DFT-LDA predicts that a neutral Sn interstitial in SnSi2Ge3 in Cm (36-atom cell, from the pure elements) (remark: doubtful: it includes the strain energy of another functional's geometry) has a formation energy of 2.30 eV. DFT (PBEsol) gives the point defect H_i⁰ in yttrium niobate (YNbO4) in P2/c (24-atom supercell, elemental reference states) a formation energy of 1.61 eV. MS2 predicts that the point defect V_Ba⁰ in rock-salt barium sulfide (supercell of 32 atoms, under sulfur-rich conditions) (remark: doubtful: it includes the strain energy of another functional's geometry) has a formation energy of 3.00 eV. r2SCAN meta-GGA predicts that a neutral Ta vacancy in TiTaNbC3 in P3m1 (24-atom cell, from the pure elements) (remark: doubtful: it includes the strain energy of another functional's geometry) has a formation energy of 5.37 eV. SCAN gives the point defect Li_I⁰ in hexagonal lithium iodate (30-atom supercell, elemental reference states) (remark: doubtful: it includes the strain energy of another functional's geometry) a formation energy of 3.40 eV. DFT (PBEsol) gives the point defect V_Li⁰ (site 3 of 6) in As1 Li6 O8 Sb1 in P2 (32-atom supercell, elemental reference states) a formation energy of 5.06 eV. PBEsol+D3 gives a neutral Ga vacancy (site 8 of 8) in Ga2SeS in P3m1 (48-atom cell, from the pure elements) (remark: doubtful: it includes the strain energy of another functional's geometry) a formation energy of 3.21 eV. DFT (PBEsol) predicts that the point defect O_i⁰ in Al3 Ga1 N4 in Pm-3m (32-atom supercell, elemental reference states) has a formation energy of 1.66 eV.